Calculated properties

- gaseous Hf(SiH3)Cl3⁺, doublet, cation of: trichloro(silyl)hafnium: ωB97X-D3(BJ) Hf-Si distance 2.949 Å, Hf-Cl distance (center to ligand) 2.280 Å, Cl-Hf-Cl angle 118 degrees, smallest Cl-Hf-Si angle 97 degrees, largest Cl-Hf-Si angle 99 degrees
- gaseous Hf(SiH3)Cl3⁻, doublet, anion of: trichloro(silyl)hafnium: ωB97X-D3(BJ) Hf-Si distance 2.705 Å, shortest Hf-Cl distance (center to ligand) 2.406 Å, longest Hf-Cl distance (center to ligand) 2.415 Å, smallest Cl-Hf-Cl angle 105 degrees, largest Cl-Hf-Cl angle 133 degrees, smallest Cl-Hf-Si angle 95 degrees
- gaseous Hf(SiH3)(NMe2)3: PBE0-D3(BJ) Hf-Si distance (centre to ligand) 2.749 Å, Hf-N distance (centre to ligand) 2.011 Å, intrinsic atomic orbital charge on the central Hf 1.21 e, Bader charge on the central Hf 2.25 e
- gas-phase silylation reaction HfF₄ + SiH₄ → Hf(SiH₃)F₃ + HF: ωB97X-D3(BJ) Hf-Si distance (new bond in the first product) 2.71 Å, Hf-Si Mayer bond order (new bond in the first product) 0.93, Hirshfeld charge on the Hf in the first product 0.89 e, H-F distance (new bond in the second product) 0.93 Å, H-F Mayer bond order (new bond in the second product) 0.97